{"compound": "reaction MoCp2* + O* → Mo(Cp)* + cyclo[CH(O)CHCHCHCH]* on Mo(110)", "method": "rev-vdW-DF2", "remark": "this method missed its lab check; only an estimate, as no saddle converged", "transition-state energy relative to the separately adsorbed reactants [eV]": 2.05}
{"compound": "the reaction CH2C(CH)C(CH2)O* + O* → CH2C(C)C(CH2)O* + OH* on Ru(10-11)", "method": "RPBE//rev-vdW-DF2", "transition-state energy relative to the separately adsorbed reactants [eV]": 1.45}